| Formula | Symmetry | System | Method | Result |
|---|---|---|---|---|
| ordered In₀.₂₅Ga₀.₇₅Se₀.₇₅S₀.₂₅ | P3m1, #156 | +1.5% strain applied along the [11̄00] axis | PBE+D3(BJ) | length of lattice vector a 3.827 Å; lattice constant c 15.89 Å; theoretical density 4.931 g cm⁻³; mean nearest-neighbor separation 2.486 Å; shortest bond length from S to its first coordination sphere 2.406 Å; longest S bond length in the first coordination shell 2.424 Å |
| ordered W₀.₅Mo₀.₅S₃ | Amm2, #38 | +1.5% biaxial strain parallel to (001) | r2SCAN | electronic density of states near the Fermi level (within about 0.2 eV) 0.260 states/eV per atom |
| Ti₃Nb₃Al₂C₄ | P3m1, #156 | +1.5% biaxial strain parallel to (0001) | PBE | electronic density of states near the Fermi level (within about 0.4 eV) 0.329 states/eV per atom |
| SnSi3C2Ge2 | P3m1 | - | SCAN | electronic density of states near the Fermi level (within about 0.2 eV) 0.176 states/eV per atom |